First-principles data

When the aqueous complexation reaction [Ga(C3H4N2)(H2O)5]3+ + C3H4N2 = [Ga(C3H4N2)2(H2O)4]3+ + H2O (ligand, in any protonation state: imidazole) is calculated with ωB97M-V/C-PCM//B3LYP-D4 with no outer waters (remark: the same calculation in ωB97M-V/SMD missed its lab check), the common logarithm of the equilibrium binding constant at 25 °C is 7.8.
When the aqueous equilibrium [Ni(H2O)6]²⁺ + NCS⁻ ⇌ [Ni(NCS)(H2O)5]⁺ + H2O (ligand, in any protonation state: thiocyanate) is calculated with ωB97M-V/SMD//B3LYP-D4 with no outer waters (remark: this method missed its lab check; the method's mean absolute error on like measurements is 8.1 log units), the common logarithm of the equilibrium binding constant at 25 °C is 6.8 and the standard free energy of reaction (ΔG°_r, 25 °C) is -39.1 kJ mol⁻¹.
We ran ωB97M-V/C-PCM//B3LYP-D4 with no outer waters on the aqueous-phase ligand substitution [Cd(H2O)7]²⁺ + SO4²⁻ → [Cd(SO4)(H2O)5] + 2 H2O (ligand, in any protonation state: sulfate) (remark: the same calculation in ωB97M-V/SMD missed its lab check) and found that its common logarithm of the equilibrium binding constant at 25 °C is 16.2.
When the aqueous-phase ligand substitution [Co(H2O)6]²⁺ + C3H5NO2S²⁻ → [Co(C3H5NO2S)(H2O)3] + 3 H2O (ligand, in any protonation state: L-cysteinate) is calculated with ωB97M-V/SMD//B3LYP-D4 with no outer waters (remark: this method missed its lab check; the method's mean absolute error on like measurements is 8.1 log units), the common logarithm of the equilibrium binding constant at 25 °C is 26.4 and the standard free energy of reaction (ΔG°_r, 25 °C) is -150.5 kJ mol⁻¹.
We ran ωB97M-V/C-PCM//B3LYP-D4 with no outer waters on [Mg(H2O)6]^2+ + NH2OH <=> [Mg(NH2OH)(H2O)5]^2+ + H2O (aqueous) (ligand, in any protonation state: hydroxylamine) (remark: the same calculation in ωB97M-V/SMD missed its lab check) and found that its common logarithm of the equilibrium binding constant at 25 °C is -1.1.
We ran ωB97M-V/SMD//B3LYP-D4 with no outer waters on the aqueous complexation reaction [Co(NH3)(H2O)5]3+ + NH3 = [Co(NH3)2(H2O)4]3+ + H2O (remark: this method missed its lab check; the method's mean absolute error on like measurements is 8.1 log units) and found that its common logarithm of the equilibrium binding constant at 25 °C is 11.0 and its standard free energy of reaction (ΔG°_r, 25 °C) is -62.8 kJ mol⁻¹.
When the aqueous equilibrium [PbF(H2O)3]⁺ + F⁻ ⇌ [PbF2(H2O)] + 2 H2O is calculated with LC-ωPBE-D3(BJ)/SMD//B3LYP-D4 with no outer waters (remark: the same calculation in ωB97M-V/SMD missed its lab check; the method's mean absolute error on like measurements is 8.8 log units), the common logarithm of the equilibrium binding constant at 25 °C is 14.6.
We ran PBE0-D3(BJ)/SMD//B3LYP-D4 with no outer waters on the complexation reaction [CeF4(H2O)4] + F⁻ → [CeF5(H2O)2]⁻ + 2 H2O in water (remark: the same calculation in ωB97M-V/SMD missed its lab check; the method's mean absolute error on like measurements is 8.8 log units) and found that its common logarithm of the equilibrium binding constant at 25 °C is 18.5.
When [Ru(H2O)6]³⁺ + CH3S⁻ ⇌ [Ru(CH3S)(H2O)5]²⁺ + H2O in water (ligand, in any protonation state: methanethiolate) is calculated with r2SCAN-D4/SMD//B3LYP-D4 with 12 explicit outer waters (remark: the same calculation in ωB97M-V/SMD missed its lab check; the method's mean absolute error on like measurements is 1.9 log units; a structure keeps a stray imaginary mode), the common logarithm of the equilibrium binding constant at 25 °C is 18.2.
We ran ωB97M-V/C-PCM//B3LYP-D4 with no outer waters on the displacement of one H2O from aqueous [La(H2O)9]³⁺ by C3H2O4²⁻ to form [La(C3H2O4)(H2O)8]⁺ (ligand, in any protonation state: malonate) (remark: the same calculation in ωB97M-V/SMD missed its lab check) and found that its common logarithm of the equilibrium binding constant at 25 °C is 17.5.
We ran ωB97M-V/SMD//B3LYP-D4 with 12 explicit outer waters plus a DLPNO-CCSD(T) correction found without them on the aqueous equilibrium [TiCl2(H2O)4]²⁺ + Cl⁻ ⇌ [TiCl3(H2O)3]⁺ + H2O (remark: the same calculation in ωB97M-V/SMD missed its lab check; the method's mean absolute error on like measurements is 2.3 log units) and found that its common logarithm of the equilibrium binding constant at 25 °C is 3.8.
We ran r2SCAN-D4/SMD//B3LYP-D4 with no outer waters on the reaction of [In(H2PO4)(H2O)5]²⁺ with H2PO4⁻ in water to give [In(H2PO4)2(H2O)4]⁺ and H2O (ligand, in any protonation state: phosphate) (remark: the same calculation in ωB97M-V/SMD missed its lab check; the method's mean absolute error on like measurements is 8.8 log units) and found that its common logarithm of the equilibrium binding constant at 25 °C is 8.5.
We ran ωB97M-V/C-PCM//B3LYP-D4 with no outer waters on the ligand-exchange equilibrium [Sn(NH3)(H2O)5]²⁺ + NH3 ⇌ [Sn(NH3)2(H2O)2]²⁺ + 3 H2O in water (remark: the same calculation in ωB97M-V/SMD missed its lab check) and found that its common logarithm of the equilibrium binding constant at 25 °C is 4.8.
When the aqueous equilibrium [Co(H2O)6]²⁺ + C6H5O⁻ ⇌ [Co(C6H5O)(H2O)5]⁺ + H2O (ligand, in any protonation state: phenolate) is calculated with ωB97M-V/C-PCM//B3LYP-D4 with no outer waters (remark: the same calculation in ωB97M-V/SMD missed its lab check), the common logarithm of the equilibrium binding constant at 25 °C is 12.9.
We ran LC-ωPBE-D3(BJ)/SMD//B3LYP-D4 with no outer waters on [Fe(H2O)6]^2+ + C3H4N2 <=> [Fe(C3H4N2)(H2O)5]^2+ + H2O (aqueous) (ligand, in any protonation state: pyrazole) (remark: the same calculation in ωB97M-V/SMD missed its lab check; the method's mean absolute error on like measurements is 8.8 log units) and found that its common logarithm of the equilibrium binding constant at 25 °C is 2.5.
We ran ωB97M-V/C-PCM//B3LYP-D4 with no outer waters on the aqueous equilibrium [Ni(H2O)6]²⁺ + CH3S⁻ ⇌ [Ni(CH3S)(H2O)5]⁺ + H2O (ligand, in any protonation state: methanethiolate) (remark: the same calculation in ωB97M-V/SMD missed its lab check) and found that its common logarithm of the equilibrium binding constant at 25 °C is 12.4.
When [Zn(NH3)2(H2O)4]^2+ + NH3 <=> [Zn(NH3)3(H2O)3]^2+ + H2O (aqueous) is calculated with ωB97M-V/SMD//B3LYP-D4 with 12 explicit outer waters plus a DLPNO-CCSD(T) correction found without them (remark: the same calculation in ωB97M-V/SMD missed its lab check; the method's mean absolute error on like measurements is 2.3 log units), the common logarithm of the equilibrium binding constant at 25 °C is 3.0.
We ran PBE0-D3(BJ)/SMD//B3LYP-D4 with no outer waters on the aqueous complexation reaction [Ga(H2O)6]3+ + C3H3NS = [Ga(C3H3NS)(H2O)5]3+ + H2O (ligand, in any protonation state: thiazole) (remark: the same calculation in ωB97M-V/SMD missed its lab check; the method's mean absolute error on like measurements is 8.8 log units) and found that its common logarithm of the equilibrium binding constant at 25 °C is 2.5.
When [Ga(H2O)6]³⁺ + NCS⁻ ⇌ [Ga(NCS)(H2O)5]²⁺ + H2O in water (ligand, in any protonation state: thiocyanate) is calculated with ωB97M-V/SMD//B3LYP-D4 with 12 explicit outer waters plus a DLPNO-CCSD(T) correction found without them (remark: the same calculation in ωB97M-V/SMD missed its lab check; the method's mean absolute error on like measurements is 2.3 log units), the common logarithm of the equilibrium binding constant at 25 °C is -2.9.
When the reaction [GaF2(H2O)4]⁺ + F⁻ ⇌ [GaF3(H2O)3] + H2O in aqueous solution is calculated with ωB97M-V/C-PCM//B3LYP-D4 with no outer waters (remark: the same calculation in ωB97M-V/SMD missed its lab check), the common logarithm of the equilibrium binding constant at 25 °C is 19.3.
When the complexation reaction [ZnF2(H2O)4] + F⁻ → [ZnF3(H2O)2]⁻ + 2 H2O in water is calculated with DLPNO-CCSD(T)/CBS//B3LYP-D4 plus ωB97M-V/SMD solvation with no outer waters (remark: the same calculation in ωB97M-V/SMD missed its lab check; the method's mean absolute error on like measurements is 9.5 log units), the common logarithm of the equilibrium binding constant at 25 °C is 14.0.
When [Ru(NH3)3(H2O)3]^2+ + NH3 <=> [Ru(NH3)4(H2O)2]^2+ + H2O (aqueous) is calculated with r2SCAN-D4/SMD//B3LYP-D4 with no outer waters (remark: the same calculation in ωB97M-V/SMD missed its lab check; the method's mean absolute error on like measurements is 8.8 log units), the common logarithm of the equilibrium binding constant at 25 °C is 7.8.
We ran ωB97M-V/C-PCM//B3LYP-D4 with no outer waters on the complex formation equilibrium [Bi(H2O)8]³⁺ + C2H7NO ⇄ [Bi(C2H8NO)(OH)(H2O)5]³⁺ + 2 H2O in aqueous medium (ligand, in any protonation state: ethanolamine) (remark: the same calculation in ωB97M-V/SMD missed its lab check) and found that its common logarithm of the equilibrium binding constant at 25 °C is 9.2.
When the reaction [ScF(H2O)5]²⁺(aq) + F⁻(aq) ⇌ [ScF2(H2O)4]⁺(aq) + H2O is calculated with PBE0-D3(BJ)/SMD//B3LYP-D4 with no outer waters (remark: the same calculation in ωB97M-V/SMD missed its lab check; the method's mean absolute error on like measurements is 8.8 log units), the common logarithm of the equilibrium binding constant at 25 °C is 21.8.
When [Mn(H2O)6]^2+ + C2H3N3 <=> [Mn(C2H3N3)(H2O)5]^2+ + H2O (aqueous) (ligand, in any protonation state: 1,2,4-triazole) is calculated with ωB97M-V/SMD//B3LYP-D4 with 12 explicit outer waters (remark: this method missed its lab check; the method's mean absolute error on like measurements is 1.8 log units), the common logarithm of the equilibrium binding constant at 25 °C is 2.4 and the standard free energy of reaction (ΔG°_r, 25 °C) is -13.5 kJ mol⁻¹.
We ran LC-ωPBE-D3(BJ)/SMD//B3LYP-D4 with no outer waters on the reaction of [Co(H2O)6]²⁺ with C2F3O2⁻ in water to give [Co(C2F3O2)(H2O)5]⁺ and H2O (ligand, in any protonation state: trifluoroacetate) (remark: the same calculation in ωB97M-V/SMD missed its lab check; the method's mean absolute error on like measurements is 8.8 log units) and found that its common logarithm of the equilibrium binding constant at 25 °C is 2.3.
We ran r2SCAN-D4/SMD//B3LYP-D4 with 12 explicit outer waters on the reaction of [Ni(H2O)6]²⁺ with C3H3N2⁻ in water to give [Ni(C3H4N2)(OH)(H2O)4]⁺ and H2O (ligand, in any protonation state: imidazole) (remark: the same calculation in ωB97M-V/SMD missed its lab check; the method's mean absolute error on like measurements is 1.9 log units) and found that its common logarithm of the equilibrium binding constant at 25 °C is 14.1.
When the complexation reaction [CdF2(H2O)4] + F⁻ → [CdF3(H2O)2]⁻ + 2 H2O in water is calculated with r2SCAN-D4/SMD//B3LYP-D4 with no outer waters (remark: the same calculation in ωB97M-V/SMD missed its lab check; the method's mean absolute error on like measurements is 8.8 log units), the common logarithm of the equilibrium binding constant at 25 °C is 10.2.
We ran DLPNO-CCSD(T)/CBS//B3LYP-D4 plus ωB97M-V/SMD solvation with no outer waters on the ligand-exchange equilibrium [Hg(H2O)6]²⁺ + C2H8N2 ⇌ [Hg(C2H8N2)(H2O)3]²⁺ + 3 H2O in water (ligand, in any protonation state: ethylenediamine) (remark: the same calculation in ωB97M-V/SMD missed its lab check; the method's mean absolute error on like measurements is 9.5 log units) and found that its common logarithm of the equilibrium binding constant at 25 °C is 20.0.
We ran LC-ωPBE-D3(BJ)/SMD//B3LYP-D4 with no outer waters on [Co(H2O)6]³⁺ + C2H2N3⁻ ⇌ [Co(C2H3N3)(OH)(H2O)4]²⁺ + H2O in water (ligand, in any protonation state: 1,2,4-triazole) (remark: the same calculation in ωB97M-V/SMD missed its lab check; the method's mean absolute error on like measurements is 8.8 log units) and found that its common logarithm of the equilibrium binding constant at 25 °C is 29.9.
We ran PBE0-D3(BJ)/SMD//B3LYP-D4 with 12 explicit outer waters on the reaction [MoF2(H2O)4]⁺ + F⁻ ⇌ [MoF3(H2O)3] + H2O in aqueous solution (remark: the same calculation in ωB97M-V/SMD missed its lab check; the method's mean absolute error on like measurements is 2.2 log units) and found that its common logarithm of the equilibrium binding constant at 25 °C is 3.3.
When [Ru(NH3)(H2O)5]^2+ + NH3 <=> [Ru(NH3)2(H2O)4]^2+ + H2O (aqueous) is calculated with LC-ωPBE-D3(BJ)/SMD//B3LYP-D4 with no outer waters (remark: the same calculation in ωB97M-V/SMD missed its lab check; the method's mean absolute error on like measurements is 8.8 log units), the common logarithm of the equilibrium binding constant at 25 °C is 9.7.